Calculated properties

- orthorhombic YbPd<sub>2</sub>Si (space group Pnma): r²SCAN ω<sub>p</sub> 2.38 eV, rms electron group velocity at E<sub>F</sub> 1.47 ×10⁵ m/s, bulk resistivity × electron mean free path 22.9 ×10⁻¹⁶ Ω m², lowest plasma frequency ω<sub>p</sub> 1.85 eV, ω<sub>p</sub>,max 2.93 eV, ρ<sub>0λ</sub> along the best axis 17.4 ×10⁻¹⁶ Ω m²